Simulation summary

At the r²SCAN level, Mn2Pd6B [Fm-3m] shows a formation energy of -0.45 eV atom⁻¹.

According to r²SCAN, Lu8Si8O27 [P1] has a formation energy of -3.40 eV atom⁻¹.

At the r2SCAN+rVV10 level, Zr2N2Te [P63/mmc] shows a formation energy of -1.71 eV atom⁻¹.

According to r²SCAN, IrAl3 [P63/mmc] has a formation energy of -0.74 eV atom⁻¹.

At the r2SCAN+rVV10 level, Na2Li4VSbS8 [P-4m2] shows a formation energy of -1.01 eV atom⁻¹.

According to r²SCAN, Ti4V2Ga2Ge4C3 [Cmc21] has a formation energy of -0.59 eV atom⁻¹.

At the r²SCAN level, Ca7Bi2SiO6 [Cmcm] shows a formation energy of -2.58 eV atom⁻¹.

At the r2SCAN+rVV10 level, LiMgGaTe3 [I-42d] shows a formation energy of -0.81 eV atom⁻¹.

According to r2SCAN+rVV10, AgAu2TaTe4 [Pma2] has a formation energy of -0.20 eV atom⁻¹.

At the r²SCAN level, Ti3TaNi12 [P-6m2] shows a formation energy of -0.42 eV atom⁻¹.

At the r²SCAN level, C14 YRu2 shows a formation energy of -0.32 eV atom⁻¹.

At the r²SCAN level, Zn2Ga2S5 [P21] shows a formation energy of -0.90 eV atom⁻¹.

At the r²SCAN level, ordered Ge0.5Si0.5S2 [I-4] shows a formation energy of -0.57 eV atom⁻¹.

At the r²SCAN level, SrNbO3F [Pna21] shows a formation energy of -3.30 eV atom⁻¹.

At the r2SCAN+rVV10 level, HfSb2S5 [R-3m] shows a formation energy of -0.81 eV atom⁻¹.

At the r2SCAN+rVV10 level, W3S11 [P21/m] shows a formation energy of -0.31 eV atom⁻¹.

At the r²SCAN level, BaBeH4 [Pnma] shows a formation energy of -0.53 eV atom⁻¹.

At the HSE06+D3 level, B5As4P [R3m] shows a formation energy of -0.21 eV atom⁻¹.

At the r²SCAN level, FeSi22O44(PO4) [P1] shows a formation energy of -2.92 eV atom⁻¹.

At the r2SCAN+rVV10 level, SnGe2S5 [I41md] shows a formation energy of -0.41 eV atom⁻¹.

According to r2SCAN+rVV10, Ba3SbBO3 [P63/mmc] has a formation energy of -2.57 eV atom⁻¹.

Experimentally, Cu2GeTe3 (phase not stated) has a formation enthalpy of -92 kJ/mol (298 K, EMF). At the r2SCAN+rVV10 level, Cu2GeTe3 [Cc] shows a formation energy of -0.10 eV atom⁻¹.

At the r²SCAN level, Mn3Ge [P42/n] shows a formation energy of -0.12 eV atom⁻¹.

At the r²SCAN level, Ni3GaSb [P-6m2] shows a formation energy of -0.31 eV atom⁻¹.

According to r²SCAN, Ti8Ru8Ir8Ga7Si [F-43m] has a formation energy of -0.88 eV atom⁻¹.

Measurements on TiO2 (rutile, P42/mnm) find a formation enthalpy of -912 kJ/mol (298 K). At the r²SCAN level, hollandite TiO2 shows a formation energy of -3.26 eV atom⁻¹.

Experimentally, RuAl (Pm-3m) has a formation enthalpy of -120 kJ/mol. According to r2SCAN+rVV10, B2 RuAl [Pm-3m] has a formation energy of -0.70 eV atom⁻¹.

According to r²SCAN, MnFeCo2Ni2GaGe [P-4m2] has a formation energy of -0.27 eV atom⁻¹.

According to r²SCAN, NbV2Si [P42/mmc] has a formation energy of -0.40 eV atom⁻¹.

Measurements on Th3N4 (R-3m) find a formation enthalpy of -1298 kJ/mol (298 K). At the r²SCAN level, Th3N4 [I-43d] shows a formation energy of -1.73 eV atom⁻¹.

At the r²SCAN level, CrCo7As24 [R-3] shows a formation energy of -0.26 eV atom⁻¹.

According to r²SCAN, Mn3SnC [Pm-3m] has a formation energy of -0.09 eV atom⁻¹.